Computed values

Within transition-state theory on CCSD(T)//PBE0-D3(BJ), the gas-phase reaction BiH2(NEt2) → BiH2(NHEt) + C2H4 (remark: not checked against measurements) is found to have a log10 of the HPL rate constant k∞ in s⁻¹ at 200 °C of -13.5, a log10 of the HPL rate constant k∞ in s⁻¹ at 300 °C of -8.8 and a log10 of the HPL rate constant k∞ in s⁻¹ at 400 °C of -5.4. the gas-phase reaction AsH2(NEtMe) → AsH + HNEtMe was studied in transition-state theory on ωB97M-V//PBE0-D3(BJ) (remark: not checked against measurements; the products need a change of spin), where its log10 of the HPL rate constant k∞ in s⁻¹ at 200 °C equals -6.5, its log10 of the HPL rate constant k∞ in s⁻¹ at 300 °C equals -3.0 and its log10 of the HPL rate constant k∞ in s⁻¹ at 400 °C equals -0.6. the gas-phase reaction BH2(NEt2) → BH + HNEt2 was studied in transition-state theory on PBE0-D3(BJ) (remark: not checked against measurements; the saddle lies below the separated products), where its log10 of the HPL rate constant k∞ in s⁻¹ at 200 °C equals -39.8, its log10 of the HPL rate constant k∞ in s⁻¹ at 300 °C equals -29.7 and its log10 of the HPL rate constant k∞ in s⁻¹ at 400 °C equals -22.6. the gas-phase reaction AsH2(NEtMe) → AsH3 + MeN=CHMe was studied in transition-state theory on r²SCAN-D4//ωB97M-V (remark: not checked against measurements), where its log10 of the HPL rate constant k∞ in s⁻¹ at 200 °C equals -12.3, its log10 of the HPL rate constant k∞ in s⁻¹ at 300 °C equals -7.8 and its log10 of the HPL rate constant k∞ in s⁻¹ at 400 °C equals -4.6. the gas-phase reaction Y(OtBu)3 → Y(OH)(OtBu)2 + Me2C=CH2 was studied in transition-state theory on ωB97M-V//PBE0-D3(BJ) (remark: not checked against measurements), where its log10 of the HPL rate constant k∞ in s⁻¹ at 200 °C equals -17.6, its log10 of the HPL rate constant k∞ in s⁻¹ at 300 °C equals -12.2 and its log10 of the HPL rate constant k∞ in s⁻¹ at 400 °C equals -8.5. the gas-phase reaction Ge(OiPr)2 → Ge(OH)(OiPr) + propene was studied in transition-state theory on ωB97M-V//PBE0-D3(BJ) (remark: not checked against measurements), where its log10 of the HPL rate constant k∞ in s⁻¹ at 200 °C equals -14.7, its log10 of the HPL rate constant k∞ in s⁻¹ at 300 °C equals -9.8 and its log10 of the HPL rate constant k∞ in s⁻¹ at 400 °C equals -6.2. Within transition-state theory on PBE0-D3(BJ), the gas-phase reaction TeH(tBu) → Te + isobutane (remark: not checked against measurements; the products need a change of spin) is found to have a log10 of the HPL rate constant k∞ in s⁻¹ at 200 °C of -4.3, a log10 of the HPL rate constant k∞ in s⁻¹ at 300 °C of -1.2 and a log10 of the HPL rate constant k∞ in s⁻¹ at 400 °C of 1.0. Within transition-state theory on PBE0-D3(BJ), the gas-phase reaction GeMe3(O2CH) → GeHMe3 + CO2 (remark: not checked against measurements) is found to have a log10 of the HPL rate constant k∞ in s⁻¹ at 200 °C of -7.7, a log10 of the HPL rate constant k∞ in s⁻¹ at 300 °C of -4.1 and a log10 of the HPL rate constant k∞ in s⁻¹ at 400 °C of -1.5. the gas-phase reaction W(OMe)6 → WH(OMe)5 + HCHO was studied in transition-state theory on ωB97M(2)//PBE0-D3(BJ) (remark: not checked against measurements), where its log10 of the HPL rate constant k∞ in s⁻¹ at 200 °C equals -13.1, its log10 of the HPL rate constant k∞ in s⁻¹ at 300 °C equals -8.4 and its log10 of the HPL rate constant k∞ in s⁻¹ at 400 °C equals -5.2. the gas-phase reaction PH2(NEtMe) → PH + HNEtMe was studied in transition-state theory on ωB97M(2)//PBE0-D3(BJ) (remark: not checked against measurements; the products need a change of spin), where its log10 of the HPL rate constant k∞ in s⁻¹ at 200 °C equals -10.9, its log10 of the HPL rate constant k∞ in s⁻¹ at 300 °C equals -6.7 and its log10 of the HPL rate constant k∞ in s⁻¹ at 400 °C equals -3.7. Within transition-state theory on ωB97M-V//PBE0-D3(BJ), the gas-phase reaction AlMe2(OtBu) → AlMe2(OH) + Me2C=CH2 (remark: not checked against measurements) is found to have a log10 of the HPL rate constant k∞ in s⁻¹ at 200 °C of -14.7, a log10 of the HPL rate constant k∞ in s⁻¹ at 300 °C of -9.7 and a log10 of the HPL rate constant k∞ in s⁻¹ at 400 °C of -6.2. the gas-phase reaction Ag(OtBu) → Ag(OH) + Me2C=CH2 was studied in transition-state theory on r²SCAN-D4//ωB97M-V (remark: not checked against measurements; the program warned about an electronic state), where its log10 of the HPL rate constant k∞ in s⁻¹ at 200 °C equals -7.0, its log10 of the HPL rate constant k∞ in s⁻¹ at 300 °C equals -3.4 and its log10 of the HPL rate constant k∞ in s⁻¹ at 400 °C equals -0.8. the gas-phase reaction Ta(OEt)5 → Ta(OH)(OEt)4 + C2H4 was studied in transition-state theory on PBE0-D3(BJ) (remark: not checked against measurements), where its log10 of the HPL rate constant k∞ in s⁻¹ at 200 °C equals -15.0, its log10 of the HPL rate constant k∞ in s⁻¹ at 300 °C equals -10.0 and its log10 of the HPL rate constant k∞ in s⁻¹ at 400 °C equals -6.4. Within transition-state theory on ωB97M(2)//PBE0-D3(BJ), the gas-phase reaction InCl2(NHiPr) → InCl2(NH2) + propene (remark: not checked against measurements) is found to have a log10 of the HPL rate constant k∞ in s⁻¹ at 200 °C of -18.4, a log10 of the HPL rate constant k∞ in s⁻¹ at 300 °C of -12.9 and a log10 of the HPL rate constant k∞ in s⁻¹ at 400 °C of -8.9. the gas-phase reaction CdH2 → Cd + H2 was studied in transition-state theory on ωB97M-V (remark: not checked against measurements; spin-contaminated), where its log10 of the HPL rate constant k∞ in s⁻¹ at 200 °C equals -20.3, its log10 of the HPL rate constant k∞ in s⁻¹ at 300 °C equals -14.2 and its log10 of the HPL rate constant k∞ in s⁻¹ at 400 °C equals -9.9. Within transition-state theory on CCSD(T)//PBE0-D3(BJ), the gas-phase reaction ZnCl(NHtBu) → ZnCl(NH2) + Me2C=CH2 (remark: not checked against measurements) is found to have a log10 of the HPL rate constant k∞ in s⁻¹ at 200 °C of -17.9, a log10 of the HPL rate constant k∞ in s⁻¹ at 300 °C of -12.4 and a log10 of the HPL rate constant k∞ in s⁻¹ at 400 °C of -8.6. Within transition-state theory on ωB97M-V//PBE0-D3(BJ), the gas-phase reaction SeH(NiPr2) → SeH(NHiPr) + propene (remark: not checked against measurements) is found to have a log10 of the HPL rate constant k∞ in s⁻¹ at 200 °C of -17.0, a log10 of the HPL rate constant k∞ in s⁻¹ at 300 °C of -11.7 and a log10 of the HPL rate constant k∞ in s⁻¹ at 400 °C of -7.9. Within transition-state theory on r²SCAN-D4//PBE0-D3(BJ), the gas-phase reaction InMe2(NHiPr) → InMe2(NH2) + propene (remark: not checked against measurements) is found to have a log10 of the HPL rate constant k∞ in s⁻¹ at 200 °C of -14.7, a log10 of the HPL rate constant k∞ in s⁻¹ at 300 °C of -9.7 and a log10 of the HPL rate constant k∞ in s⁻¹ at 400 °C of -6.2. the gas-phase reaction Lu(NMe2)3 → LuH(NMe2)2 + MeN=CH2 was studied in transition-state theory on ωB97M-V//PBE0-D3(BJ) (remark: not checked against measurements; the saddle lies below the separated products), where its log10 of the HPL rate constant k∞ in s⁻¹ at 200 °C equals -0.7, its log10 of the HPL rate constant k∞ in s⁻¹ at 300 °C equals 2.7 and its log10 of the HPL rate constant k∞ in s⁻¹ at 400 °C equals 5.2. Within transition-state theory on r²SCAN-D4//PBE0-D3(BJ), the gas-phase reaction PH2(NCO) → PH + HNCO (remark: not checked against measurements; the products need a change of spin) is found to have a log10 of the HPL rate constant k∞ in s⁻¹ at 200 °C of -14.8, a log10 of the HPL rate constant k∞ in s⁻¹ at 300 °C of -9.8 and a log10 of the HPL rate constant k∞ in s⁻¹ at 400 °C of -6.3. Within transition-state theory on ωB97M-V//PBE0-D3(BJ), the gas-phase reaction Cu(OiPr) → CuH + Me2CO (remark: not checked against measurements) is found to have a log10 of the HPL rate constant k∞ in s⁻¹ at 200 °C of 2.2, a log10 of the HPL rate constant k∞ in s⁻¹ at 300 °C of 4.2 and a log10 of the HPL rate constant k∞ in s⁻¹ at 400 °C of 5.6. Within transition-state theory on ωB97M-V//PBE0-D3(BJ), the gas-phase reaction Si(nPr)4 → SiH(nPr)3 + propene (remark: not checked against measurements) is found to have a log10 of the HPL rate constant k∞ in s⁻¹ at 200 °C of -24.9, a log10 of the HPL rate constant k∞ in s⁻¹ at 300 °C of -18.1 and a log10 of the HPL rate constant k∞ in s⁻¹ at 400 °C of -13.3. the gas-phase reaction Ta(NtBu)(NMe2)3 → Ta(NtBu)H(NMe2)2 + MeN=CH2 was studied in transition-state theory on r²SCAN-D4//PBE0-D3(BJ) (remark: not checked against measurements; the saddle lies below the separated products), where its log10 of the HPL rate constant k∞ in s⁻¹ at 200 °C equals -7.2, its log10 of the HPL rate constant k∞ in s⁻¹ at 300 °C equals -3.6 and its log10 of the HPL rate constant k∞ in s⁻¹ at 400 °C equals -1.1. Within transition-state theory on ωB97M-V, the gas-phase reaction Ta(OtBu)5 → Ta(OH)(OtBu)4 + Me2C=CH2 (remark: not checked against measurements) is found to have a log10 of the HPL rate constant k∞ in s⁻¹ at 200 °C of -9.1, a log10 of the HPL rate constant k∞ in s⁻¹ at 300 °C of -5.1 and a log10 of the HPL rate constant k∞ in s⁻¹ at 400 °C of -2.3. Within transition-state theory on ωB97M-V//PBE0-D3(BJ), the gas-phase reaction TeH(SMe) → Te + MeSH (remark: not checked against measurements; the products need a change of spin) is found to have a log10 of the HPL rate constant k∞ in s⁻¹ at 200 °C of -1.6, a log10 of the HPL rate constant k∞ in s⁻¹ at 300 °C of 0.9 and a log10 of the HPL rate constant k∞ in s⁻¹ at 400 °C of 2.7. Within transition-state theory on PBE0-D3(BJ), the gas-phase reaction Al(OiPr)3 → AlH(OiPr)2 + Me2CO (remark: not checked against measurements; the saddle lies below the separated products) is found to have a log10 of the HPL rate constant k∞ in s⁻¹ at 200 °C of -1.3, a log10 of the HPL rate constant k∞ in s⁻¹ at 300 °C of 1.5 and a log10 of the HPL rate constant k∞ in s⁻¹ at 400 °C of 3.5. Within transition-state theory on PBE0-D3(BJ), the gas-phase reaction SeH(OEt) → Se + EtOH (remark: not checked against measurements; the products need a change of spin) is found to have a log10 of the HPL rate constant k∞ in s⁻¹ at 200 °C of -5.4, a log10 of the HPL rate constant k∞ in s⁻¹ at 300 °C of -2.1 and a log10 of the HPL rate constant k∞ in s⁻¹ at 400 °C of 0.1. the gas-phase reaction SeH(OMe) → Se + MeOH was studied in transition-state theory on r²SCAN-D4//PBE0-D3(BJ) (remark: not checked against measurements; the products need a change of spin), where its log10 of the HPL rate constant k∞ in s⁻¹ at 200 °C equals -4.7, its log10 of the HPL rate constant k∞ in s⁻¹ at 300 °C equals -1.6 and its log10 of the HPL rate constant k∞ in s⁻¹ at 400 °C equals 0.6. the gas-phase reaction SiH2I2 → SiHI + HI was studied in transition-state theory on CCSD(T)//ωB97M-V (remark: not checked against measurements; the saddle lies below the separated products), where its log10 of the HPL rate constant k∞ in s⁻¹ at 200 °C equals -12.3, its log10 of the HPL rate constant k∞ in s⁻¹ at 300 °C equals -7.7 and its log10 of the HPL rate constant k∞ in s⁻¹ at 400 °C equals -4.4. the gas-phase reaction HfCl3(NHiPr) → HfHCl3 + HN=CMe2 was studied in transition-state theory on CCSD(T)//PBE0-D3(BJ) (remark: not checked against measurements; the saddle lies below the separated products), where its log10 of the HPL rate constant k∞ in s⁻¹ at 200 °C equals -5.0, its log10 of the HPL rate constant k∞ in s⁻¹ at 300 °C equals -1.6 and its log10 of the HPL rate constant k∞ in s⁻¹ at 400 °C equals 0.6. the gas-phase reaction PH2(NH2) → PH + NH3 was studied in transition-state theory on PBE0-D3(BJ) (remark: not checked against measurements; the products need a change of spin), where its log10 of the HPL rate constant k∞ in s⁻¹ at 200 °C equals -12.6, its log10 of the HPL rate constant k∞ in s⁻¹ at 300 °C equals -8.1 and its log10 of the HPL rate constant k∞ in s⁻¹ at 400 °C equals -4.9. Within transition-state theory on PBE0-D3(BJ), the gas-phase reaction Te(NMe2)2 → TeH(NMe2) + MeN=CH2 (remark: not checked against measurements) is found to have a log10 of the HPL rate constant k∞ in s⁻¹ at 200 °C of -6.2, a log10 of the HPL rate constant k∞ in s⁻¹ at 300 °C of -2.7 and a log10 of the HPL rate constant k∞ in s⁻¹ at 400 °C of -0.1.